Computed values

Calculations on Ta_Si in beta-N₄Si₃ (No. 176) (charge 0, spin 1/2, about Cs symmetry) with r2SCAN on HSE06 geometries yield a net spin on all the N atoms of 0.25 electrons, a net spin on all the Si atoms of 0.14 electrons and a net spin on all the Ta atoms of 0.60 electrons.

Calculations on Sn_Si in sinoite (N₂OSi₂) (charge -1, spin 1/2, about C1 symmetry) with r2SCAN on HSE06 geometries (remark: this charge is never the stable one) yield a net spin on all the N atoms of 0.30 electrons, a net spin on all the O atoms of 0.23 electrons, a net spin on all the Si atoms of 0.03 electrons and a net spin on all the Sn atoms of 0.43 electrons.

Calculations on N_Si in diamond cubic Si (charge 0, spin 1/2, about C3v symmetry) with HSE06 yield a net spin on all the N atoms of 0.07 electrons and a net spin on all the Si atoms of 0.93 electrons.

With DD-PBE0 on HSE06 geometries, we obtain for a N_O-N_O pair in wurtzite OZn (charge -1, spin 1/2, about Cs symmetry) a net spin on all the N atoms of 0.79 electrons, a net spin on all the O atoms of 0.08 electrons and a net spin on all the Zn atoms of 0.13 electrons.

Calculations on N_O in tetragonal rutile O₂Sn (charge +3, spin 1, about C1 symmetry) with DD-PBE0 on HSE06 geometries (remark: this charge is never the stable one) yield a net spin on all the N atoms of 1.25 electrons, a net spin on all the O atoms of 0.70 electrons and a net spin on all the Sn atoms of 0.05 electrons.

Calculations on Nᵢ in monoclinic O₂Zr (No. 14) (charge +2, spin 1/2, about C1 symmetry) with DD-PBE0 on HSE06 geometries yield a net spin on all the N atoms of 0.66 electrons, a net spin on all the O atoms of 0.32 electrons and a net spin on all the Zr atoms of 0.02 electrons.